1. La4IrAsTe2 (P2/m): r2SCAN+rVV10 magnetic moment 0.07 μB per atom
2. Ag₆Mg₅Pd (Immm): r2SCAN meta-GGA plasma frequency 6.69 eV, rms Fermi velocity 10.3 ×10⁵ m/s, resistivity times mean free path 12.0 ×10⁻¹⁶ Ω m², lowest plasma frequency 6.26 eV, highest plasma frequency 7.39 eV, resistivity times mean free path along best axis 10.1 ×10⁻¹⁶ Ω m²
3. As₂CaCd₂ (P3̄m1): r2SCAN meta-GGA hole mass (in the ab plane) 0.34 m_e, hole mass (along c) 0.58 m_e
4. Ba₂CeF₈Na (I4̄m2): HSE06 hybrid DFT computed least direct gap 4.70 eV
5. NaAg5Cl12 (P-1): r2SCAN+rVV10 shifted to the HSE06 gap refractive index at long wavelengths 3.00, electronic permittivity 9.02, refractive index at 589 nm 2.42, birefringence at long wavelengths 1.740, birefringence at 589 nm 0.861, onset of direct absorption at 1 per μm 0.67 eV
6. BaBr₆Th (Pmma): r2SCAN+SOC valence spin splitting 0.00 meV, valence spin splitting coefficient α 0.00 eV Å, conduction spin splitting 0.00 meV, conduction spin splitting coefficient α 0.00 eV Å
7. Co₂Ir (Cm): r2SCAN meta-GGA nearest neighbours (Co–Co) 2.50 Å, nearest neighbours (Co–Ir) 2.52 Å
8. EuO₆SrTiZr (F4̄3m): r2SCAN meta-GGA reflectance (450 nm) 18 %, reflectance (550 nm) 15 %, reflectance (633 nm) 14 %, reflectance (650 nm) 13 %
9. monazite-type CrLaO₄: r2SCAN+U electrons per atom (filled shells, O 2p) 4.7, band centre from the valence band top (filled shells, O 2p) -3.97 eV
10. Ba2FeSnO6 (Fm-3m): r2SCAN+U computed band gap 0.00 eV
11. Fe₂Ir₃Zn (P4/mmm): r2SCAN meta-GGA electrons per atom (filled shells, Fe 3d) 6.4, band centre from the Fermi level (filled shells, Fe 3d) -4.08 eV, electrons per atom (filled shells, Ir 5d) 8.2, band centre from the Fermi level (filled shells, Ir 5d) -3.16 eV, electrons per atom (filled shells, Zn 3d) 10, band centre from the Fermi level (filled shells, Zn 3d) -7.27 eV
12. F₁₄Fe₃Na₅ (P2₁/c): r2SCAN+U shifted to the HSE06 gap onset of direct absorption at 1 per μm 5.25 eV, computed onset above band gap 0.58 eV, onset of direct absorption at 10 per μm 6.08 eV, direct absorption at 589 nm 0.00 per μm, efficiency of an ideal solar cell 0.5 μm thick by direct absorption 0.0 %